Within DFT (PBEsol), Cs3Rb2CuSb2 (cesium rubidium copper antimonide) (R-3m, rhombohedral) is found to have a computed band gap of 1.00 eV.

BaSi2 (P6/mmm) (+0.5% uniaxial strain along [11-20]) was studied in hybrid DFT (HSE06), where its computed band gap equals 0.00 eV. Experiment gives unstrained BaSi2 (Pnma) a band gap of 1.3 eV.

Mg2ZnO3 (Cc) (-2.4% biaxial strain in the (001) plane) was studied in HLE17, where its computed band gap equals 3.93 eV.

Within LAK, PbBrI (R-3m, rhombohedral) (pressurized to 2 GPa) is found to have a computed band gap of 2.42 eV.

Within DD-PBE0, RbAlS2 (rubidium aluminum sulfide) (Ama2, orthorhombic) is found to have a computed band gap of 5.57 eV.

NaAg3ZrSe4 (sodium silver zirconium selenide) (P-43m, cubic) (+2% (111) biaxial strain, out-of-plane dimension fixed) was studied in M08-HX, where its computed band gap equals 4.26 eV.

Within DFT (PBEsol), Mg5SeTe4 (I-4m2, tetragonal) is found to have a computed band gap of 2.15 eV.

Within hybrid DFT (HSE06), Rb2AuI (rubidium gold iodide) (R-3m, rhombohedral) is found to have a computed band gap of 3.46 eV.

Within GW (G₀W₀@HSE06), CsLiTeBr5Cl (P1, triclinic) is found to have a computed band gap of 4.63 eV.

Mg2Pb3S3Se2 (R-3m, rhombohedral) was studied in HISS, where its computed band gap equals 1.20 eV.

W4SeTe7 (Cm, monoclinic) (uniaxially strained by +1.6% along [001], zero transverse strain) was studied in DFT (r2SCAN), where its computed band gap equals 0.82 eV.

Within TPSSh, BeCdO2 (beryllium cadmium oxide) (I-42d, tetragonal) is found to have a computed band gap of 2.29 eV.